Calculated properties

β-CsBiS₂(100) surface (P2₁/c) by r2SCAN+rVV10 => VBM depth below vacuum 4.24 eV
PbNiF₆(011̄2) surface (R3̄) by r2SCAN+U => VBM depth below vacuum 9.51 eV